Computed values

- CH$_{3}$CCH(ads) on (Al,Ni)-terminated NiAl(110) with Al(CH$_{3}$)(ads) already present at 5.3 nm⁻², in-plane cell area 0.94 nm²: rev-vdW-DF2 shortest interfacial C–Al bond, adsorbate C to surface Al 2.01 Å, shortest interfacial C–Ni bond, adsorbate C to surface Ni 2.09 Å, longest intra-adsorbate C-H bond length 1.11 Å, longest C-C bond length in the adsorbate 1.52 Å